Simulation summary

r2SCAN+rVV10 run on a free-standing (011) film of 12 cation layers cut from polar orthorhombic (Pca21) HfO2, polar axis c, bare (remark: not checked against measurements; it may have no barrier to the lower form; only metastable) finished: effective coordination number (ECN) in cation layer 1, counting from the positively polarised face = 4.7, effective coordination number (ECN) in cation layer 2, counting from the positively polarised face = 6.0, effective coordination number (ECN) in cation layer 3, counting from the positively polarised face = 6.7, effective coordination number (ECN) in cation layer 4, counting from the positively polarised face = 6.8, effective coordination number (ECN) in cation layer 5, counting from the positively polarised face = 6.5, effective coordination number (ECN) in cation layer 6, counting from the positively polarised face = 6.5
r2SCAN+rVV10 run on freestanding Hf₀.₅Zr₀.₅O₂ membrane with (101) faces and 12 cation layers, derived from the polar oIII polymorph (Pca2_1), c as the polar axis, Hf layers alternating with Zr layers, 37 Å² surface cell with 1 H⁺ bound to the negative side and 1 OH⁻ to the positive side (remark: not checked against measurements) finished: effective coordination number (ECN) in cation layer 1, counting from the positively polarised face = 5.2, effective coordination number (ECN) in cation layer 2, counting from the positively polarised face = 6.7, effective coordination number (ECN) in cation layer 3, counting from the positively polarised face = 6.8, effective coordination number (ECN) in cation layer 4, counting from the positively polarised face = 6.7, effective coordination number (ECN) in cation layer 5, counting from the positively polarised face = 6.8, effective coordination number (ECN) in cation layer 6, counting from the positively polarised face = 6.8
r2SCAN+rVV10 run on unsupported 2-cation-layer ZrO₂ (-111) slab cleaved from the monoclinic P21/c phase, unpassivated (remark: not checked against measurements) finished: CN_eff (cation layer 1 from the surface, two-face average) = 5.8